Simulation summary

Compound	System	Functional	Remark	Arrhenius E$_a$ for molecular desorption at 250 °C [eV]	log10[k$_{des}$,mol (s⁻¹)] at 150 °C	log10[k$_{des}$,mol (s⁻¹)] at 250 °C	log10[k$_{des}$,mol (s⁻¹)] at 350 °C
amorphous HfO$_2$ with 6.7 OH per 100 Å² of surface	HfCl4 adsorbed on a full inhibitor layer of butyltrihydroxysilane (bound by Si(nBu)(OH)3 + OH* → SiC4H11O3* + H2O; 4.2 per nm²), simulation cell cross-section 1.19 nm²	transition-state theory on HSE06-D3(BJ)//r²SCAN+rVV10	not checked against measurements; one patch of a glass that a learned potential made; the reference layer relaxed to a lower form; with estimated vibrations	0.53	10.1	11.4	12.2
amorphous SiO$_2$ with 4.1 OH per 100 Å² of surface	dicarbonyl(methylcyclopentadienyl)(nitrosyl)molybdenum adsorbed on a full inhibitor layer of bis(dimethylamino)dimethylsilane (bound by SiMe2(NMe2)2 + H* → SiC4H12N* + C2H7N; 2.1 per nm²), simulation cell cross-section 1.45 nm²	transition-state theory on ωB97M-V//r²SCAN+rVV10	not checked against measurements; one patch of a glass that a learned potential made; the slab has a lower form; with estimated vibrations	0.73	9.1	10.8	11.9